{"formula": "GaAlSSe2", "sg": "Cc", "xc": "r²SCAN", "mean nearest-neighbour (NN) distance of selenium for a coordination number of 3 [Å]": 2.442}
{"formula": "Co6NiCu3", "sg": "P3m1", "xc": "DFT-LDA", "remark": "doubtful: it includes the strain energy of another functional's geometry", "formation enthalpy [eV/atom]": 0.10}
{"formula": "La2RhSn4", "sg": "Amm2", "case": "(110)-oriented surface, slab thickness = 8.1 Å", "xc": "optB88-vdW", "E_vac − EF [eV]": 3.66}
{"formula": "In2Ga4AlAs7", "sg": "R3m", "case": "neutral In_Al defect, 56-atom supercell, referenced to the pure elements", "xc": "GGA-PBEsol", "formation enthalpy [eV]": 0.51}
{"formula": "Ir3Co", "sg": "R-3m", "case": "(11-20) surface, 6.7 Å film", "xc": "BEEF-vdW", "DOS within ~0.2 eV of EF [states/eV per atom]": 1.345, "spin polarization near the Fermi level [%]": -9.72, "highest spin moment of any atom [μ_B]": 1.829}
{"formula": "Ti3Al", "sg": "Pmmn", "xc": "PET-OMat-S (machine-learned potential)", "formation enthalpy [eV/atom]": -0.27, "lab value": "Ti3Al (ε): formation enthalpy -110 kJ/mol"}
{"formula": "CoRh2Te4", "case": "(001) film, film thickness ~12 Å, plane indexed on the ordered lattice, S replacing the outermost Te atoms", "xc": "PBEsol+DMFT", "largest persistent d-electron local moment in the paramagnet [μ_B]": 0.309, "largest unscreened (instantaneous) d-shell local moment [μ_B]": 1.401, "quasiparticle mass renormalization": 1.265}
{"formula": "TiCr2", "sg": "Fd-3m", "case": "V substituting for Ti, 1 in 8", "xc": "SevenNet-l3i5 (machine-learned potential)", "substitution energy E_sub [eV]": 0.49}
{"formula": "Ba3SrCa2", "sg": "P4/mmm", "case": "(110)-oriented surface, slab thickness = 13.2 Å", "xc": "GGA-PBEsol", "E_vac − EF [eV]": 2.48}
{"formula": "Na2LiTlCl6", "sg": "R3", "case": "Ag_Na defect (site 1 of 2), 1 of 6 replaced", "xc": "r²SCAN", "substitution energy E_sub [eV]": 2.93}
{"formula": "Cu2LaSbO2SSe", "sg": "Imm2", "xc": "HSE", "ρ [g/cm³]": 6.596, "average nearest-neighbor distance [Å]": 2.324, "cell parameter a [Å]": 5.481, "b-axis lattice constant [Å]": 5.526, "c-axis lattice parameter [Å]": 17.65, "mean nearest-neighbour (NN) distance of antimony for a coordination number of 4 [Å]": 2.145}
{"formula": "MoAl4", "sg": "Cm", "case": "Fe substituting for Al (site 2 of 7), 1 in 24", "xc": "MACE-MPA-0 (machine-learned potential)", "substitution energy E_sub [eV]": 1.10}
{"formula": "MgRuAs", "sg": "P-62m", "case": "(10-10)-oriented surface, slab thickness = 11.6 Å", "xc": "r²SCAN+SOC", "DOS within ~0.2 eV of EF [states/eV per atom]": 0.574}
{"formula": "Cd7ZnSeTe7", "sg": "Cm", "case": "P substituting for Te (site 3 of 7), 1 in 21", "xc": "GGA-PBEsol", "substitution energy E_sub [eV]": 1.38}
{"formula": "Na3MgHP2O8", "sg": "P-1", "case": "Ge_P defect, 1 of 6 replaced", "xc": "r²SCAN", "substitution energy E_sub [eV]": 5.66}
{"formula": "BaZrWN4", "sg": "P2_1/m", "case": "neutral Va_Zr defect, 28-atom supercell, referenced to the pure elements", "xc": "HSE", "formation enthalpy [eV]": 11.00}
{"formula": "Y2BiTe", "sg": "R-3m", "case": "Se substituting for Te, 1 in 7", "xc": "r²SCAN", "substitution energy E_sub [eV]": -0.68}
{"formula": "ordered Hf0.5Zr0.5S0.75Se1.25", "sg": "P1", "case": "neutral Zr_Hf defect (next to 6 Se), 24-atom supercell, referenced to the pure elements", "xc": "HSE06+D3(BJ)", "remark": "doubtful: it includes the strain energy of another functional's geometry", "formation enthalpy [eV]": -0.03}
{"formula": "NiSiP2", "sg": "P-4m2", "xc": "r²SCAN", "cell parameter a [Å]": 3.480, "c-axis lattice parameter [Å]": 5.514}
{"formula": "ordered In0.4Ga0.6P0.2Sb0.8", "sg": "R3m", "case": "(11-20)-oriented surface, slab thickness = 6.5 Å", "xc": "r²SCAN", "CBM depth below vacuum [eV]": 4.53}
{"formula": "Mg2Zn3S2Te3", "sg": "Cm", "case": "neutral Zn vacancy (site 2 of 3), 30-atom cell, from the pure elements", "xc": "BEEF-vdW", "remark": "doubtful: it includes the strain energy of another functional's geometry", "formation enthalpy [eV]": 2.42}
{"formula": "C54 titanium digermanide", "case": "(010)-oriented surface, slab thickness = 4.3 Å", "xc": "GGA-PBEsol", "DOS within ~0.2 eV of EF [states/eV per atom]": 0.731}
{"formula": "ordered Hg0.75Cd0.25Se0.125S0.375Te0.5", "sg": "Pm", "xc": "TM", "remark": "doubtful: it includes the strain energy of another functional's geometry", "formation enthalpy [eV/atom]": -0.16}
{"formula": "willemite (zinc silicate)", "case": "Mg_Zn defect (site 2 of 2), 1 of 12 replaced", "xc": "r²SCAN+rVV10", "substitution energy E_sub [eV]": -2.75}
{"formula": "V2IrTe6", "sg": "C2/m", "xc": "SevenNet-l3i5 (machine-learned potential)", "formation enthalpy [eV/atom]": -0.26}
{"formula": "ZrTaCo4", "sg": "F-43m", "xc": "GGA-PBEsol", "DOS within ~0.4 eV of EF [states/eV per atom]": 1.329, "spin polarization near the Fermi level [%]": -14.82, "highest spin moment of any atom [μ_B]": 0.416}
{"formula": "Pd2AgSb", "sg": "Fm-3m", "case": "(110)-oriented surface, slab thickness = 4.6 Å", "xc": "AM05", "calculated VBM–CBM gap [eV]": 0.00}
{"formula": "Sr2Pt3ZnGe4", "sg": "C222", "case": "In_Ge defect (site 3 of 3), 1 of 12 replaced", "xc": "HSE", "remark": "doubtful: it includes the strain energy of another functional's geometry", "substitution energy E_sub [eV]": 0.08}
{"formula": "Ba2ZrTaO6", "sg": "Fm-3m", "xc": "GGA-PBEsol", "transverse elastic wave velocity in the polycrystal [km s⁻¹]": 3.509, "Debye temperature (elastic) [K]": 482.0}
{"formula": "In2AlBSb4", "sg": "P1", "case": "neutral Va_B defect, simulation box of 32 atoms", "xc": "N12", "DOS within ~0.4 eV of EF [states/eV per atom]": 0.178}
{"formula": "La3ZnN", "sg": "R-3c", "case": "(11-20)-oriented surface, slab thickness = 14.1 Å", "xc": "r²SCAN+D3(BJ)", "DOS within ~0.2 eV of EF [states/eV per atom]": 0.729}
{"formula": "ordered Cd0.6Zn0.4S0.6Se0.4", "sg": "Imm2", "case": "(100)-oriented surface, slab thickness = 8.1 Å", "xc": "r²SCAN", "valence band maximum below the vacuum level [eV]": 5.97}